At the HSEsol level, a TiCoSi4(11-20) slab [R-3m] (7.2 Å slab) shows a work function φ of 4.70 eV. At the DFT (PBEsol) level, a (10-11) film of Ti4Mo3 (≈11-Å-thick layer, film plane {433} in the underlying cubic frame, outermost Ti exchanged for Ta) shows a work function φ of 3.63 eV.